Computed values

At the DFT-LDA level, Hf₂InGa (Amm2) shows a DOS within ~0.2 eV of EF of 0.577 states/eV per atom and a mean Fermi speed of 5.369 10⁵ m/s.